crystal	space group	method	remark	energy of mixing from CdZnS2 and CdZnSe2 in the P-4m2 structure [meV/atom]
Zn<sub>2</sub>Cd<sub>2</sub>SeS<sub>3</sub>	Fmm2	revPBE	doubtful: it includes the strain energy of another functional's geometry	4.591
ZnCdSeS	I2<sub>1</sub>2<sub>1</sub>2<sub>1</sub>	PET-OMat-S (machine-learned potential)	-	4.055